When the reaction Ru(EtCp)2 → C14H17Ru* + H* (by C-H scission; Ru(EtCp)2 = bis(ethylcyclopentadienyl)ruthenium) at a full inhibitor layer of butanethiol (bound by BuSH → C4H9S* + ½ H2; 6.1 per nm²), less one molecule per cell, on bare W(110) surface (1.48 nm² surface unit cell) is calculated with r2SCAN+rVV10 (remark: an unconfirmed saddle; the reference layer relaxed to a lower form), the q<sub>B</sub>(reacting W, TS) from Bader charge analysis is 0.29 e, the q<sub>B</sub>(reacting C, TS) from Bader charge analysis is -0.22 e and the q<sub>B</sub>(reacting H, TS) from Bader charge analysis is -0.20 e.